{"compound": "B2 AgZn (111)", "system": "top layer half a layer of Zn, then Ag", "method": "DFT-r2SCAN", "workfunction [eV]": 4.33}
{"compound": "ZrRhGe (100)", "space_group": "Pnma, No. 62", "system": "top layer Zr, then Rh", "method": "DFT-r2SCAN", "workfunction [eV]": 2.79}
{"compound": "layered hexagonal MgMoN2 (0001)", "system": "top layer half a layer of Mg, then N", "method": "DFT-r2SCAN", "workfunction [eV]": 3.16}
{"compound": "SrSn2As2 (01-15)", "space_group": "R-3m, No. 166", "system": "top layer SnAs, then Sr", "method": "r²SCAN+rVV10", "workfunction [eV]": 3.37}
{"compound": "La3Co2Al3 (20-1)", "space_group": "C2/m, No. 12", "system": "top layer La, then La and Al", "method": "DFT-r2SCAN", "workfunction [eV]": 2.26}
{"compound": "Fe3Ge2 (10-11)", "space_group": "R-3m, No. 166", "system": "top layer FeGe, then Ge", "method": "DFT-r2SCAN", "workfunction [eV]": 4.63}
{"compound": "SrNiGe (100)", "space_group": "Pnma, No. 62", "system": "top layer Ge, then Sr", "method": "DFT-r2SCAN", "workfunction [eV]": 3.03}
{"compound": "Cu7Ag (110)", "space_group": "Cmmm, No. 65", "system": "top layer Cu, then Cu, Cu and Cu", "method": "DFT-r2SCAN", "workfunction [eV]": 4.33}